DFT results

r²SCAN gives tetragonal NaInGeSe₄ (I-4, tetragonal) a shear modulus of 9 GPa and a Young's modulus of 24 GPa. first-order quasi-harmonic phonons in HSE06 (with r²SCAN's k-mesh correction) predicts that tetragonal Hf₂ZrSi₂ (P4/mbm, tetragonal) has a volume at 300 K with vibrations by HSE06 of 18.39 Å³ per atom and a share of the positive part of the expansion at 300 K that modes with a negative Grüneisen parameter cancel, by HSE06 of 0.00 %.